Simulation summary

amorphous InGaZnO4 (cooled at 3 K/ps), O atom (bonded to 2 In, 1 Ga and 1 Zn; 3.10 Å from the defect) at interstitial H (charge -1; as H on metal; nearest metals Zn at 1.6 Å, Zn at 1.8 Å, Ga at 3.0 Å, Zn at 3.4 Å and Zn at 3.4 Å) by r2SCAN meta-GGA (remark: not checked against measurements; a learned potential made the glass; usually not the lowest form at this charge; includes a lasting rearrangement of the glass; without the cell's charged background, about 0.2 eV higher per unit of positive charge; with the core hole its sign may differ) => initial-state contribution to the O 1s binding energy shift from the average over O atoms in the defect-free film 0.13 eV, initial-state O 1s core-level shift (CLS) from the same atom's binding energy in the pristine structure -0.06 eV
amorphous SiO2 surface at a coverage of 4.1 Si-CH3 groups per nm², I atom (bonded to Si of the surface) of reacted HfI4 (split into HfI3 (on O) and I (on Si)), at a coverage of 0.69/nm² by r2SCAN ΔSCF on r2SCAN+rVV10 geometries (remark: not checked against measurements; one small patch, and a learned potential made the glass; other products may be lower) => I 3d5/2 BE shift (reference: I attached to Hf in HfI4 vapor) -1.34 eV, initial-state contribution to the iodine 3d5/2 chemical shift from iodine bonded to hafnium in HfI4 vapour -0.92 eV, final-state component ΔE_final of the I 3d5/2 shift from I bonded to Hf in HfI4 gas -0.42 eV